According to LDA, chlorine at the sulfur position (site 6 of 7) in GeSb₄S₇ (P2₁/m) (substitution level 1/28) (remark: doubtful: it includes the strain energy of another functional's geometry) has a substitutional energy of -0.21 eV.